{"compound": "CsK2Br3 (010)", "space_group": "Immm", "system": "3.4 Å film", "method": "HSE06", "EA [eV]": 1.26}
{"compound": "NaAlF4 (110)", "space_group": "Cmcm", "system": "10.6 Å film", "method": "r²SCAN", "EA [eV]": 1.39}
{"compound": "SiS2", "system": "(010) thin film, about 12 Å thick", "method": "r²SCAN", "EA [eV]": 3.96}
{"compound": "Sr2Sc2O5 (010)", "space_group": "C2/m", "system": "6.2 Å film", "method": "r²SCAN", "EA [eV]": 0.97}
{"compound": "Tl2ReBr6", "space_group": "C2/m", "system": "freestanding sheet, 1 layer", "method": "HSEsol", "remark": "not the ground state", "EA [eV]": 4.40}
{"compound": "ordered CdS0.5Te0.5 (100)", "space_group": "Pmn2_1", "system": "10.9 Å film", "method": "r2SCAN+D3(BJ)", "EA [eV]": 3.94}
{"compound": "BiSO3F", "space_group": "P21/m", "system": "(010) surface, 10.6 Å film", "method": "HSE06", "EA [eV]": 2.98}
{"compound": "WTe2", "system": "sulfur dopant on a tellurium site in a sheet, 1 in 24", "method": "HSE06", "remark": "doubtful", "EA [eV]": 3.59}
{"compound": "CaMnCl6", "space_group": "C2", "system": "freestanding sheet, 2 layers", "method": "LDA", "EA [eV]": 6.56}
{"compound": "Cs2HfCl4Br2", "space_group": "C2/m", "system": "(100) surface, 6.4 Å film", "method": "HSE06", "EA [eV]": 1.78}
{"compound": "CaSb2F12", "system": "sheet", "method": "r²SCAN", "EA [eV]": 5.06}
{"compound": "ordered Sn0.2Ge0.8S0.6Te0.4 (11-20)", "space_group": "R3m", "system": "6.0 Å film", "method": "HSE06", "EA [eV]": 4.02}
{"compound": "Zn2Sn2GeO8 (100)", "space_group": "C2/m", "system": "10.4 Å film", "method": "PBEsol", "EA [eV]": 5.37}
{"compound": "Ca2ScBiO6 (010)", "space_group": "P2_1/c", "system": "11.5 Å film", "method": "LDA", "EA [eV]": 4.94}
{"compound": "HgPbO3", "space_group": "R-3", "system": "(11-20) surface, 8.7 Å film", "method": "SCAN", "EA [eV]": 6.47}
{"compound": "half-Heusler ZrPdGe (110)", "system": "8.6 Å film", "method": "PBEsol", "EA [eV]": 3.89}
{"compound": "YAlO3", "system": "(010) thin film, about 11 Å thick (on the ordered crystal's own axes), with S for the outermost O", "method": "HISS", "EA [eV]": 3.85}
{"compound": "beta-Ca3N2 (10-10)", "system": "3.5 Å film", "method": "PBEsol", "EA [eV]": 1.89}
{"compound": "ZrS3", "system": "sheet", "method": "vdW-DF2", "EA [eV]": 5.07}
{"compound": "Lu2MoO6 (101)", "space_group": "I-42m", "system": "7.7 Å film", "method": "r2SCAN+rVV10", "EA [eV]": 3.15}
{"compound": "Li3CeBi2 (10-10)", "space_group": "P-3m1", "system": "12.1 Å film", "method": "HSEsol", "EA [eV]": 3.73}
{"compound": "ZnO (010)", "space_group": "Pbca", "system": "9.6 Å film", "method": "optB88-vdW", "EA [eV]": 4.57, "experiment": "ZnO (P63mc): electron affinity 4.3 eV (n-type)"}
{"compound": "La2SnI2", "space_group": "P-3m1", "system": "freestanding sheet, 3 layers", "method": "LAK", "EA [eV]": 4.18}
{"compound": "HfPt3S8", "space_group": "C2/m", "system": "freestanding sheet, 1 layer", "method": "HSE06+D3", "EA [eV]": 4.83}